Simulation summary

Q: What does HSE06-D3(BJ)//r2SCAN+rVV10 give for the reaction O-H* + Si2H6 → O-SiH2(SiH3)* + H2 (first ligand exchange) on hydroxylated α-cristobalite SiO2(101) (single silanols, 4.9 OH/nm²) (periodic cell with a 1.63 nm² cross section) (remark: not checked against measurements)?
A: The initial-state adsorption energy ΔE_ads (negative if energetically favourable) is -0.43 eV, the E(separated products) − E(separated reactants) is -0.93 eV, the energy of the adsorbed products relative to the separated reactants, prior to desorption is -1.01 eV and the energy cost of releasing the product molecule from the surface into the gas phase is 0.08 eV.

Q: What does LAK with a full core hole on r2SCAN geometries give for an O atom (neighbours Zn at 1.95 Å (which has 4 O), Zn at 2.09 Å (4 O), Zn at 2.12 Å (5 O), In at 2.13 Å (5 O)) in amorphous In-Ga-Zn-O (In:Ga:Zn = 1:1:4) (defect-free quenched configuration #1, spectral broadening 1 eV, measured ZnO peak used as the energy calibration standard) (remark: not checked against measurements; a learned potential made the glass)?
A: The cross section at the 1st of 2 maxima in the O K-edge NEXAFS spectrum is 1.13 Mb and the σ_abs at O K-edge peak 2 of 2 is 0.35 Mb.

Q: What does DFT (r2SCAN) give for an O atom (neighbours Ga at 1.81 Å (which has 4 O), Zn at 1.93 Å (4 O), In at 2.04 Å (5 O)) in amorphous InGaZnO4 with a low mass density of 5.24 g cm⁻³ (undefected host, quenched structure no. 5) (remark: not checked against measurements; a learned potential made the glass)?
A: The initial-state ΔBE(O 1s) vs. the O mean in the defect-free film is -0.74 eV.

Q: What does transition-state theory on rev-vdW-DF2//r2SCAN+rVV10 give for the reaction MoCl5 → MoCl5* (between the inhibitors) at a full inhibitor layer of 1-octanethiol (bound by OctSH → C8H17S* + ½ H2; 5.9 per nm²), less one molecule per cell, on clean Mo(110) (10 Pa gas pressure, 1.54 nm² cell) (remark: not checked against measurements; each molecule is taken to wait as the bound ion; from a constrained structure, not a true saddle; its electronic state is in doubt; the inhibitors move aside, over an unknown barrier; the reference layer relaxed to a lower form; the top may be a constrained point on the way into the layer; with estimated vibrations)?
A: The log10 of the rate constant of the reverse reaction in s⁻¹ at 400 °C is -17.1.

Q: What does HISS give for the complex formed by a chlorine interstitial and a vacancy (Cl_i–V_Si) in diamond cubic Si (space group Fd-3m, #227) (net spin moment: 1 μB for charge +2, 0 μB for charge +1) (remark: may be a broken-symmetry spin state; such values missed their lab check)?
A: The E_em for electron capture at q = +2 (vertical, if radiative) is 0.98 eV, the vertical absorption energy for exciting an electron from the defect at charge +1 to the conduction band is 1.30 eV, the vertical PL energy, valence band hole captured by the defect at q = +1 is 0.12 eV and the vertical valence-band-to-defect transition energy, initial charge +2 is 0.44 eV.

Task: estimate the rev-vdW-DF2//r2SCAN+rVV10 result for the etch step (*Ge)2(*GeCl)GeCl + H2O(g) + H2O(g) → (*Ge)2(*GeCl)Ge(OH) + HCl(g) + H2O(g) (H2O replacing Cl, with a second H2O as the proton's relay) on (2×1) Ge(100) with one chlorine atom chemisorbed on each atom of the surface dimers (periodic slab with a lateral area of 1.28 nm²) (remark: r2SCAN+rVV10 missed its lab check on barriers; a higher saddle may lie on the way; a lower path may exist; the saddle may be that of another motion).
Answer: forward barrier from the adsorbed state 0.91 eV, barrier height relative to the separated reactants -0.08 eV, backward barrier from a reaction intermediate 0.14 eV and ΔE_overall (maximum of later-state minus earlier-state energy, incl. desorption) 1.52 eV

Task: estimate the r2SCAN+rVV10 result for a top Al atom (originally bonded to 3 F and 3 O) carrying 1 TMEDA (TMEDA = tetramethylethylenediamine) on F-terminated α-Al2O3(0001) (10.2 F/nm²) (rebuilt surface structure, A_cell = 1.37 nm²) (remark: the starting site has a lower form; the surface has many rebuilt forms, and lower ones may exist).
Answer: Bader charge of the Al atom 2.59 e, total Bader charge of the ligands 0.11 e, displacement of the Al atom away from the surface -0.01 Å, d_min(Al–surface) 1.80 Å and residual coordination number of the Al atom to the surface 5

Q: What does RPBE//rev-vdW-DF2 give for loss of one H atom from adsorbed CH2C(C)CH2 to the surface, forming CH2C(C)CH* and H*, on Al-terminated RuAl(100)?
A: The reaction barrier measured from the adsorbed reactant is 1.98 eV.